* Zn_Hf defect near the interface between amorphous HfO2 and the amorphous InGa3Zn2O8 beneath it, within a-InGa3Zn2O8, 0.1 Å beyond interface 1, first shell of 6 O: TASK (remark: one site in one model; a metastable level in HSE06; the glass itself may hold the carrier; includes a wider rearrangement of the stack; not converged with the cell's size; its depth differs with its charge; the same calculation in HSE06 missed its lab check) defect level (-1/-2) above E_V of a-InGa3Zn2O8 0.97 eV
* N_O defect near the interface between amorphous Al2O3 and the amorphous InGa3Zn2O8 beneath it, d = 2.5 Å from interface 1 into a-InGa3Zn2O8, first shell 2 Ga / 2 Zn: HSE06 hybrid DFT (remark: one site in one model; a metastable level; the glass itself may hold the carrier; includes a wider rearrangement of the stack; not converged with the cell's size; an unsure charge correction; this method missed its lab check) defect level (+5/+4) above E_V of a-InGa3Zn2O8 2.81 eV, trap depth below the conduction band of amorphous InGa3Zn2O8, +5/+4 transition 0.05 eV, defect level (+5/+4) above E_V of a-Al2O3 2.56 eV, trap depth below the conduction band of amorphous Al2O3, +5/+4 transition 2.87 eV, defect level (+4/+3) above E_V of a-InGa3Zn2O8 2.39 eV, trap depth below the conduction band of amorphous InGa3Zn2O8, +4/+3 transition 0.47 eV